Simulation summary

CuNb8Si2S16F6 in No. 164 by vdW-DF3-opt2 → density 4.03 g/cm3, energy above the convex hull of competing phases 36 meV atom⁻¹, total density of states (TDOS) at E_F 0.43 per eV per atom